Compound & Functional & Remark & Result \\
\hline
one Ta atom on a substrate-free InSe single layer with an isolated Se vacancy in the uppermost Se plane & r2SCAN+rVV10 & this method missed its lab check; may not be converged & energy at the penetration transition state, referenced to the free atom -4.06 eV; energy of the penetration transition state referenced to bulk Ta 4.25 eV; energy difference between the penetration transition state and an adatom on the pristine sheet, positive if the transition state is higher 0.47 eV \\
one N atom on free-standing graphene with a six-atom hole (one ring) whose 6 rim atoms are replaced by N & r2SCAN+rVV10 & not checked against measurements; roughly relaxed, and needn't be a minimum or a saddle & energy relative to the free atom (held at the neck of the widest channel) 0.09 eV \\
one Bi atom on a free-standing trigonal-prismatic (1H) WS2 monolayer with two adjacent S top-bottom pairs missing & HSE06+rVV10 on r2SCAN+rVV10 geometries & the same calculation in r2SCAN+rVV10 missed its lab check & energy at the penetration transition state, referenced to the free atom 0.92 eV; energy difference between the penetration transition state and an adatom on the pristine sheet, positive if the transition state is higher 1.23 eV \\
one Mo atom on free-standing monolayer 1H-MoS2 with Re in place of one Mo & HSE06+rVV10 on r2SCAN+rVV10 geometries & the same calculation in r2SCAN+rVV10 missed its lab check & energy at the penetration transition state, referenced to the free atom -0.65 eV; energy difference between the penetration transition state and an adatom on the pristine sheet, positive if the transition state is higher 0.56 eV \\